{"formula": "MgRh2NiC", "sg": "P4/mmm, no. 123", "xc": "MACE-MPA-0 (machine-learned potential)", "remark": "without LO-TO splitting", "top zone-centre optical mode [cm⁻¹]": 427}
{"formula": "La2InGaO6", "sg": "R-3", "xc": "PBE0", "remark": "without LO-TO splitting", "top zone-centre optical mode [cm⁻¹]": 688}
{"formula": "KAgF2", "sg": "P63/mmc", "case": "+1.5% biaxial strain in the (11-20) plane", "xc": "GGA-PBEsol", "remark": "without LO-TO splitting", "top zone-centre optical mode [cm⁻¹]": 335}
{"formula": "ordered TiAgIn0.5Ga0.5", "sg": "P-6m2, no. 187", "xc": "PET-OMAD-S (machine-learned potential)", "remark": "without LO-TO splitting", "top zone-centre optical mode [cm⁻¹]": 221}
{"formula": "C15 LaPt2", "xc": "r²SCAN", "remark": "without LO-TO splitting", "top zone-centre optical mode [cm⁻¹]": 197}
{"formula": "MnGa", "sg": "P213, no. 198", "case": "under an applied pressure of 10 GPa", "xc": "HSE", "remark": "without LO-TO splitting", "top zone-centre optical mode [cm⁻¹]": 258}
{"formula": "CuAu", "sg": "P6/mmm", "xc": "r²SCAN", "remark": "without LO-TO splitting", "top zone-centre optical mode [cm⁻¹]": 239}
{"formula": "AlB2-type zirconium diboride", "case": "biaxially strained by +1% in the (10-10) plane", "xc": "GGA-PBEsol", "remark": "without LO-TO splitting", "top zone-centre optical mode [cm⁻¹]": 789}